| Formula | Symmetry | System | Functional | Remark | γ$_{surf}$ [J m-2] |
|---|---|---|---|---|---|
| AsBBaS$_{4}$ (001) | Pnma, No. 62 | outermost layer Ba, subsurface 2 S | r2SCAN+rVV10 | - | 0.32 |
| BaCa$_{2}$Te$_{3}$ (10$\bar{1}$1) | P$\bar{3}$m1, No. 164 | outermost layer a half layer of Te, subsurface Ca, Te and Ba | r2SCAN+rVV10 | - | 0.60 |
| layered perovskite Nb$_{2}$O$_{7}$Sr$_{2}$ (010) | Cmc2$_{1}$, No. 36 | outermost layer O, subsurface Sr, O and Nb | r2SCAN | - | 0.46 |
| chalcopyrite As$_{2}$BeSn (110) | - | outermost layer As, subsurface BeSn | r2SCAN | - | 0.83 |
| B$_{4}$CrSm (100) | Pbam, No. 55 | outermost layer B, subsurface B and SmCrB | r2SCAN | - | 2.85 |
| C$_{18}$H$_{10}$CuN$_{4}$O$_{4}$ (01$\bar{1}$) | P$\bar{1}$, No. 2 | outermost layer H (out of CuCONH), subsurface CH, CH (out of C$_{2}$H), C (out of C$_{2}$H), N, C, CuCON (out of CuCONH) and C | r2SCAN+rVV10 | - | 0.25 |
| CdSe | P63mc | (11-20) surface, ending in CdSe over CdSe | r2SCAN+rVV10 | - | 0.45 |
| NiAs-type CuSn (0001) | - | outermost layer a half layer of Cu, subsurface Sn | r2SCAN | - | 1.12 |
| AsAuO$_{4}$ (11$\bar{1}$) | C2/c, No. 15 | outermost layer O (out of AsO$_{2}$), subsurface AsO (out of AsO$_{2}$) and O | r2SCAN | - | 0.54 |
| As$_{2}$Rb$_{2}$Si (110) | Ibam, No. 72 | outermost layer Rb, subsurface As | r2SCAN+rVV10 | The ionisation energy lies outside the usual range, so it may be wrong | 0.28 |
| rocksalt SY (110) | - | outermost layer a half layer of SY, subsurface SY | r2SCAN | - | 1.03 |
| BaGdCo2O5 | P4/mmm | (101) surface, ending in half a plane of Ba over O | r2SCAN | - | 0.88 |